Computed values

ordered AlP0.375As0.25Sb0.375 (#156) was studied in GGA-PBE, where its computed energy gap between occupied and unoccupied states equals 0.091 eV.